r²SCAN+rVV10 predicts that a single Ru adatom on a single pseudomorphic layer of Pt on W(110) (remark: the added element's arrangement is assumed) has a shortest distance to an Pt atom at the most stable adsorption site of 2.53 Å, a had at the global-minimum site (zero at the clean surface's outermost atom) of 1.83 Å, a QTAIM (Bader) charge at the minimum-energy site of 0.32 e and an adatom local spin magnetic moment, magnitude, by Hirshfeld analysis at the energetically most favorable site of 2.68 μ_B.

r²SCAN+rVV10 gives a single W adatom on a single pseudomorphic layer of Pt on Ru(0001) (remark: the added element's arrangement is assumed) a shortest distance to an Pt atom at the most stable adsorption site of 2.36 Å, a had at the global-minimum site (zero at the clean surface's outermost atom) of 1.70 Å, a QTAIM (Bader) charge at the minimum-energy site of 0.97 e, an adatom local spin magnetic moment, magnitude, by Hirshfeld analysis at the energetically most favorable site of 0.79 μ_B and a relative energy of the hcp site with respect to the fcc site of -0.180 eV.

r²SCAN+rVV10 gives an individual Mo atom on the (111) surface of Pt (remark: the program warned about an electronic state) a shortest distance to an Pt atom at the most stable adsorption site of 2.32 Å, a had at the global-minimum site (zero at the clean surface's outermost atom) of 1.54 Å, a QTAIM (Bader) charge at the minimum-energy site of 1.04 e, an adatom local spin magnetic moment, magnitude, by Hirshfeld analysis at the energetically most favorable site of 0.00 μ_B and a relative energy of the hcp site with respect to the fcc site of 0.150 eV.